Simulation summary

formula, symmetry, functional, result
La-Ir-Sn compound La4IrSn, "P21/m, no. 11", r²SCAN, mean Bader charge (La) 1.05 e; mean Bader charge (Ir) -2.30 e; mean Bader charge (Sn) -1.89 e
PtCu3, I4/mmm, r²SCAN, mean Bader charge (Pt) -0.70 e; mean Bader charge (Cu) 0.23 e